Simulation summary

Crystal	System	Theory	Shortest bond length between an C atom of the adsorbate and an Ir atom of the surface [Å]
CO(ads) on clean Ir(111)	non-dissociative adsorption, θ = 0.98 nm⁻²	vdW-DF2	1.87